Al2O3 in R-3c, corundum-type structure, in shear on (0001) along [2-1-10], other stresses relaxed | r2SCAN | lowest Christoffel eigenvalue ρv² over all propagation directions at 17.5% shear strain: 12.0 GPa
the reaction CH3NC(CH3)NCH* → CH3NC(CH3)NC* + H* on Cu(111) | optB88-vdW//rev-vdW-DF2 (remark: not checked against measurements) | reaction energy for separately adsorbed reactants and products: 0.15 eV
CH₂CNC* → CHCNC* + H* on Ru(101̄5) | r2SCAN+rVV10//rev-vdW-DF2 (remark: not checked against measurements) | reaction energy for separately adsorbed reactants and products: -0.17 eV
step in which adsorbed MoCl₄ and adsorbed H react to give adsorbed MoCl₃ and adsorbed HCl on Mo(321) | harmonic transition-state theory on r2SCAN+rVV10//rev-vdW-DF2 (remark: the same calculation in rev-vdW-DF2 missed its lab check on barriers; probably too high; only an estimate, as no saddle converged; a reactant or product has no intact minimum) | log10 of the forward rate constant in s⁻¹ at 200 °C, per site at unit coverages: -18.8 | log10 of the forward rate constant in s⁻¹ at 300 °C, per site at unit coverages: -12.9 | log10 of the forward rate constant in s⁻¹ at 400 °C, per site at unit coverages: -8.8